Calculated properties

HSE gives the Rb_Ba defect in Ba1 Se2 Te1 in P4mm (on 1 of 8 sublattice sites) a mean density of states in a window of roughly ±0.4 eV centred on E_F of 0.197 states/eV per atom.

r²SCAN predicts that the Sc_Ti defect (next to 7 Co and 7 Ti) in Co3 Ti4 in R-3 (on 1 of 16 sublattice sites) has an a-axis lattice constant of 11.37 angstrom, a cell length c of 5.227 angstrom, an average distance from the dopant site to its 14 nearest neighbors of 2.843 angstrom and a ΔV_atom/V_atom of 0.959 %.

WC gives the (100) surface of Mn4GaAl5 in C2/m (11.8 Å film) a mean density of states in a window of roughly ±0.2 eV centred on E_F of 0.729 states/eV per atom, a spin polarisation in the vicinity of the Fermi level of -18.38 % and a maximum spin magnetic moment on a single atom of 3.678 μB.

HSE gives the (11-20) surface plane of C1 Mn2 Zn1 in R3m (slab thickness = 8.4 Å) (remark: doubtful) a work function of 4.06 eV.